Computed values

* interstitially incorporated Si in amorphous Ta₅₀Si₂₀N₃₀, seeded in the largest open-volume sites and relaxed, site-averaged: r²SCAN (remark: this method missed its lab check; a learned potential made the glass; the glass settled further at some sites; single hops understate the barrier to diffusion) lowest single-hop migration barrier 1.37 eV, insertion energy at the transition state of the easiest hop, with respect to bulk Si 2.06 eV
* interstitially incorporated Y in amorphous Ta₄N₅, seeded in the largest open-volume sites and relaxed, site-averaged: r²SCAN (remark: this method missed its lab check; a learned potential made the glass; the glass settled further at some sites; single hops understate the barrier to diffusion) lowest single-hop migration barrier 2.23 eV, insertion energy at the transition state of the easiest hop, with respect to bulk Y 0.28 eV
* interstitially incorporated Ir in amorphous Ta₃₆Si₁₄N₅₀, seeded in the largest open-volume sites and relaxed, site-averaged: PBEsol on r2SCAN geometries (remark: the same calculation in r2SCAN missed its lab check; a learned potential made the glass; the glass settled further at some sites; single hops understate the barrier to diffusion) lowest single-hop migration barrier 1.63 eV, insertion energy at the transition state of the easiest hop, with respect to bulk Ir 1.82 eV
* interstitially incorporated Na in amorphous Ta₂N, seeded in the largest open-volume sites and relaxed, site-averaged: PBEsol on r2SCAN geometries (remark: the same calculation in r2SCAN missed its lab check; a learned potential made the glass; the glass settled further at some sites; a lower path may be missing; single hops understate the barrier to diffusion) lowest single-hop migration barrier 2.43 eV, insertion energy at the transition state of the easiest hop, with respect to bulk Na 4.04 eV